crystal & symmetry & method & result \\
\hline
AlGa$_2$CuLa & I$\bar{4}$m2 & DFT-r2SCAN & gallium 4s occupation number per atom 1.0; occupied Ga 4s band center relative to the Fermi level -6.89 eV; gallium 4p occupation number per atom 2.4; occupied Ga 4p band center relative to the Fermi level -2.72 eV; aluminum 3p occupation number per atom 2.1; occupied Al 3p band center relative to the Fermi level -3.55 eV \\
YBS$_3$ & P2$_1$/c & DFT-r2SCAN & yttrium 4d occupation number per atom 1.7; boron 2p occupation number per atom 2.3; sulfur 3p occupation number per atom 4.5; normalized first moment of the occupied S 3p projected density of states about the VBM -2.53 eV \\